In experiments on CoGe (Ni3Sn4 type, C2/m), the density is 8.24 g/cm³ (pycnometric). cobalt germanide (CoGe) (Pnma) was studied in DFT (r2SCAN), where its density equals 8.37 g/cc, its signed distance to the hull of all other phases (positive above) equals -83 meV/atom and its atomisation energy per atom equals 4.41 eV per atom.